formula  case  theory  remark  result
bare TiN(100)  bis(ethylcyclopentadienyl)ruthenium adsorbed on a full inhibitor layer of p-toluidine (bound by toluidine → C7H8N* + ½ H2; 5.6 per nm²), less one molecule per cell,, 1.78 nm² cell, gas at 10 Pa  transition-state theory on optB88-vdW//r²SCAN+rVV10  not checked against measurements; with estimated vibrations  log10 θ_mol,eq (fractional, non-reactive) at 250 °C -6.1
a-SiO2 (4.1 OH/nm²)  (cyclopentadienyl)tris(dimethylamido)hafnium adsorbed on a full inhibitor layer of octylphosphonic acid (bound by OctPO3H2 + OH* → PC8H18O3* + H2O; 4.1 per nm²), surface cell area 1.45 nm², p = 10 Pa  transition-state theory on r²SCAN+rVV10  not checked against measurements; one patch of a glass that a learned potential made; the slab has a lower form; with estimated vibrations  log10 θ_mol,eq (fractional, non-reactive) at 250 °C -9.5
(2×1)-O/Mo(110) with 1/2 ML of O at 3-fold sites  (cyclopentadienyl)tris(dimethylamido)hafnium adsorbed, surface cell area 1.12 nm², p = 10 Pa  transition-state theory on r²SCAN+rVV10  not checked against measurements; crowded by its periodic images  log10 θ_mol,eq (fractional, non-reactive) at 250 °C -1.5
bare copper(100)  tetrakis(dimethylamido)hafnium adsorbed on a full inhibitor layer of butanethiol (bound by BuSH → C4H9S* + ½ H2; 5.9 per nm²), surface cell area 1.01 nm², p = 10 Pa  transition-state theory on r²SCAN+rVV10  not checked against measurements; with estimated vibrations  log10 θ_mol,eq (fractional, non-reactive) at 250 °C -9.3
native cobalt oxide, modelled as wurtzite CoO(0001) with 5.7 bridging OH/nm²  tetrakis(dimethylamido)hafnium adsorbed on a full inhibitor layer of bis(dimethylamino)dimethylsilane (bound by SiMe2(NMe2)2 + H* → SiC4H12N* + C2H7N; 2.8 per nm²), less one molecule per cell,, surface cell area 1.40 nm², p = 10 Pa  transition-state theory on r²SCAN+rVV10  not checked against measurements; with estimated vibrations  log10 θ_mol,eq (fractional, non-reactive) at 250 °C -8.2
bare tungsten(110)  triisobutylaluminium adsorbed on a full inhibitor layer of aniline (bound by aniline → C6H6N* + ½ H2; 2.7 per nm²), surface cell area 1.48 nm², p = 10 Pa  transition-state theory on r²SCAN+rVV10  not checked against measurements; with estimated vibrations  log10 θ_mol,eq (fractional, non-reactive) at 250 °C -1.6
Ru(0001), with a quarter layer of O in hcp hollows (2×2)  bis(ethylcyclopentadienyl)ruthenium adsorbed on a full inhibitor layer of butanethiol (bound by BuSH → C4H9S* + ½ H2; 5.7 per nm²), less one molecule per cell,, 1.76 nm² cell, gas at 10 Pa  transition-state theory on optB88-vdW//r²SCAN+rVV10  not checked against measurements; the reference layer relaxed to a lower form; with estimated vibrations  log10 θ_mol,eq (fractional, non-reactive) at 250 °C -7.3
Si0.5Ge0.5(100)-(2×1), with one H on each dimer atom  MoOCl4 adsorbed, 1.22 nm² cell, gas at 10 Pa  transition-state theory on optB88-vdW//r²SCAN+rVV10  not checked against measurements; an electron probably moves on adsorption; one random arrangement of the alloy  log10 θ_mol,eq (fractional, non-reactive) at 250 °C -3.5
Si(100)-(2×1), with one NH2 and one H on each dimer, and every NH2 on the same side of the row  tetrakis(dimethylamido)hafnium adsorbed on a full inhibitor layer of butanethiol (bound by BuSH + NH2* → C4H9S* + NH3; 3.4 per nm²), less one molecule per cell,, 1.18 nm² cell, gas at 10 Pa  transition-state theory on optB88-vdW//r²SCAN+rVV10  not checked against measurements; with estimated vibrations  log10 θ_mol,eq (fractional, non-reactive) at 250 °C -5.0
model Ru native oxide: disordered RuO2 overlayer on Ru(0001), 3.8 OH per nm²  tetrakis(dimethylamido)zirconium adsorbed, surface cell area 1.57 nm², p = 10 Pa  transition-state theory on rev-vdW-DF2//r²SCAN+rVV10  not checked against measurements; includes a change of the surface's moments; includes a rearrangement of the surface; its electronic state is in doubt; one patch of a glass that a learned potential made  log10 θ_mol,eq (fractional, non-reactive) at 250 °C 0.0
a-HfO2 (6.7 OH/nm²)  HfI4 adsorbed on a full inhibitor layer of (dimethylamino)trimethylsilane (bound by SiMe3(NMe2) + H* → SiC3H9* + C2H7N; 2.5 per nm²), less one molecule per cell,, surface cell area 1.19 nm², p = 10 Pa  transition-state theory on rev-vdW-DF2//r²SCAN+rVV10  not checked against measurements; it binds more strongly between the inhibitors; one patch of a glass that a learned potential made; with estimated vibrations  log10 θ_mol,eq (fractional, non-reactive) at 250 °C -5.0
amorphous Si3N4 with surface densities of 4.3 NH2 and 4.3 NH per nm²  HfCl4 adsorbed on a full inhibitor layer of octylphosphonic acid (bound by OctPO3H2 + NH2* → PC8H18O3* + NH3; 4.3 per nm²), less one molecule per cell,, surface cell area 1.16 nm², p = 10 Pa  transition-state theory on HSE06-D3(BJ)//r²SCAN+rVV10  not checked against measurements; one patch of a glass that a learned potential made; the reference layer relaxed to a lower form; the slab has a lower form; with estimated vibrations  log10 θ_mol,eq (fractional, non-reactive) at 250 °C -9.4
bare platinum(111)  H2O adsorbed on a full inhibitor layer of 3-hexyne (bound by hexyne → C6H9* + ½ H2; 3.0 per nm²), surface cell area 1.67 nm², p = 10 Pa  transition-state theory on r²SCAN+rVV10  this method missed its lab check on layers' densities and losses  log10 θ_mol,eq (fractional, non-reactive) at 250 °C -7.2
bare iridium(111)  MoCl5 adsorbed on a full inhibitor layer of (dimethylamino)trimethylsilane (bound by SiMe3(NMe2) → SiC5H14N* + ½ H2; 1.9 per nm²), surface cell area 1.59 nm², p = 10 Pa  transition-state theory on rev-vdW-DF2//r²SCAN+rVV10  not checked against measurements; it binds more strongly between the inhibitors; the adsorbed precursor is ionized, so this holds only at about one per cell; with estimated vibrations  log10 θ_mol,eq (fractional, non-reactive) at 400 °C -3.8
hydroxylated monoclinic ZrO2(-111), with 4.5 bridging OH per nm², carrying the product of Ru(acac)2(CO)2 → Ru(acac)(CO)2* + acac*  H2 adsorbed, surface cell area 1.33 nm², p = 10 Pa  transition-state theory on optB88-vdW//r²SCAN+rVV10  not checked against measurements; the precursor's own reaction is doubtful  log10 θ_mol,eq (fractional, non-reactive) at 250 °C -7.2
OH-terminated a-MoO3 (4.1 OH/nm²) as a model for molybdenum native oxide  bis(ethylcyclopentadienyl)ruthenium adsorbed on a full inhibitor layer of 3-hexyne (bound by hexyne + H* → C6H11*; 2.7 per nm²), less one molecule per cell,, surface cell area 1.46 nm², p = 10 Pa  transition-state theory on r²SCAN+rVV10  not checked against measurements; one patch of a glass that a learned potential made; with estimated vibrations  log10 θ_mol,eq (fractional, non-reactive) at 250 °C -7.5